r²SCAN+U gives Li12Fe4SbO3(HPO4)3(PO4)4(OH) [P1] a shear modulus of 37 GPa and an E of 95 GPa.
r2SCAN meta-GGA predicts that MnFeAl [P63/mmc] has a shear modulus of 90 GPa and an E of 221 GPa.
r²SCAN+rVV10 predicts that BaPdGe3 [I4mm] has a shear modulus of 41 GPa and an E of 104 GPa.
r²SCAN+rVV10 predicts that Li6PbBi [P4/mmm] has a shear modulus of 22 GPa and an E of 52 GPa.
r2SCAN meta-GGA predicts that Cu15Ge4 [I-43d] has a shear modulus of 50 GPa and an E of 136 GPa.
r2SCAN meta-GGA predicts that BaBi2O4 [C2/c] has a shear modulus of 11 GPa and an E of 27 GPa.
r²SCAN+rVV10 predicts that Ge4AsTe5 [Immm] has a shear modulus of 28 GPa and an E of 72 GPa.
r2SCAN meta-GGA gives orthorhombic LaInO3 [Pnma] a shear modulus of 63 GPa and an E of 167 GPa.
r²SCAN+rVV10 predicts that YAsTe3 [P21/m] has a shear modulus of 15 GPa and an E of 37 GPa.
r2SCAN meta-GGA predicts that ScPtIn [P-62m] has a shear modulus of 41 GPa and an E of 110 GPa.
r2SCAN meta-GGA gives ZrTiIr [I4mm] a shear modulus of 68 GPa and an E of 181 GPa.
r²SCAN+U predicts that RbAlW2O8 [P-3m1] has a shear modulus of 30 GPa and an E of 72 GPa.
r²SCAN+rVV10 gives Tl2SrTe2 [R-3m] a shear modulus of 15 GPa and an E of 38 GPa.
r2SCAN meta-GGA predicts that Zr2CoSi2 [C2/m] has a shear modulus of 106 GPa and an E of 261 GPa.
r2SCAN meta-GGA gives Dy5SiS5 [Cm] a shear modulus of 49 GPa and an E of 119 GPa.
r2SCAN meta-GGA predicts that Nd2Ni12P7 [P-6] has a shear modulus of 78 GPa and an E of 204 GPa.
r2SCAN meta-GGA predicts that Li3CrV2O6 [C2/m] has a shear modulus of 85 GPa and an E of 210 GPa.
r2SCAN meta-GGA predicts that LiSc2O3 [C2/m] has a shear modulus of 100 GPa and an E of 245 GPa.
GGA-PBEsol predicts that Ti2In3 [P4/m] has a shear modulus of 55 GPa and an E of 138 GPa.
r²SCAN+rVV10 gives RbNaCdO2 [C2/c] a shear modulus of 13 GPa and an E of 37 GPa.
GGA-PBEsol gives Sr7Zr8Sb(BO3)16 [P-1] a shear modulus of 45 GPa and an E of 117 GPa.
r2SCAN meta-GGA predicts that Ca2Co12Si7 [P-6] has a shear modulus of 88 GPa and an E of 222 GPa.
r²SCAN+rVV10 predicts that SbAsSe3 [Pnma] has a shear modulus of 12 GPa and an E of 31 GPa.
r2SCAN meta-GGA predicts that LaRh2B2 [Fddd] has a shear modulus of 50 GPa and an E of 137 GPa.